Computed values

We ran vdW-DF-C09 on the (001) surface plane of rocksalt TiN (14.7 Å thick) and found that its work function is 2.9 eV. Measurements on TiN (Fm-3m) find a work function of 4.7 eV.
When neutral antisite Al on the Ru sublattice (AlRu) in intermetallic Ru2Al3 (I4/mmm) (supercell of 25 atoms) is calculated with r²SCAN, the mean outward shift of the defect site's first shell of neighbours is 0.035 Å and the largest shift of a host atom is 0.129 Å.
We ran GGA-PBEsol on Ti replacing Mo (TiMo) (6-fold site) in niobium molybdenum aluminum carbide (Nb3Mo3Al2C4) (P-3m1) (with 16.7% titanium) and found that its density of states within about 0.4 eV of the Fermi level is 0.428 states/eV per atom.
When intermetallic Co2RuAl3 (P-3m1) is calculated with GGA-PBEsol, the density of states within about 0.4 eV of the Fermi level is 0.362 states/eV per atom, the Drude plasma energy (mean over directions) is 4.883 eV, the Drude plasma energy (in the basal plane) is 5.039 eV, the Drude plasma energy (along c) is 4.555 eV, the resistivity times mean free path, ρλ (mean over directions) is 13.43 10⁻¹⁶ Ω m² and the resistivity times mean free path, ρλ (in the basal plane) is 12.76 10⁻¹⁶ Ω m².
When P replacing Si (PSi) in ordered Ge0.75Si0.25 (R3m) (substituted fraction x = 1/7) is calculated with vdW-DF-cx (remark: doubtful: it includes the strain energy of another functional's geometry), the substitution energy is 0.5 eV.
When a neutral C monovacancy (VC) (site 3 of 3) in Si5C3Ge2 (Cm) (30-atom host supercell, chemical potentials taken from the elemental phases) is calculated with GGA-PBE, the defect formation energy is -1.3 eV.
When a (010)-oriented film of indium iodide (InI) (approximately 12 Å thick, with Na on the outermost In sites) is calculated with GGA-PBEsol, the mean distance to the nearest neighbour is 3.173 Å, the height between the outermost atoms is 9.431 Å and the distance from a replaced site to the nearest atom of the rest of the film is 3.001 Å.
When a 2D sheet of SnSb2Te4 (R-3m) (1L) is calculated with r²SCAN+rVV10, the electron affinity is 4.3 eV.
We ran GGA-PBEsol on a neutral Li interstitial in SnSi4C3Ge2 (Cm) (30-atom cell) and found that its density of states within about 0.4 eV of the Fermi level is 0.204 states/eV per atom.
When the (11-20) surface plane of CdGeO3 (R-3c) (10.6 Å thick) is calculated with rev-vdW-DF2 (remark: doubtful: it includes the strain energy of another functional's geometry), the surface energy is 1.0 J/m².
We ran GGA-PBE on the (11-20) surface of TiSiC2 (P63mc) (4.9 Å film) (remark: doubtful: the gap is so narrow that the bands may be crossed or inverted) and found that its calculated band gap is 0.1 eV.
We ran PET-OMat-S+D3(BJ) (machine-learned potential) on a neutral S monovacancy (VS) (site 2 of 7) in Mo2W2S7Se (P3m1) (36-atom host supercell, chemical potentials taken from the elemental phases) and found that its defect formation energy is 3.4 eV.
We ran GGA-PBEsol on Pb replacing Al (PbAl) in lithium gallium aluminum oxide (Li3GaAl2O6) (C2/m) (substituted fraction x = 1/6) and found that its lattice constant a is 9.794 Å, its lattice constant b is 2.921 Å, its lattice constant c is 8.330 Å, its mean distance from the doped site to its 6 nearest neighbours is 2.237 Å and its change in volume per atom is 7.219 %.
When a 2D sheet of ordered Hf0.5Zr0.5Se2 (C2/m) (1L) is calculated with r²SCAN+rVV10, the ionization potential is 5.9 eV.
We ran PET-MAD-S 1.6+D3(BJ) (machine-learned potential) on the (010) surface plane of ordered Zr0.5Hf0.5O2 (P21/m) (3.4 Å thick) and found that its surface energy is 1.4 J/m².
We ran GGA-PBE on ordered Si0.5Ge0.125Sn0.375 (R3m) and found that its density of states within about 0.4 eV of the Fermi level is 0.049 states/eV per atom.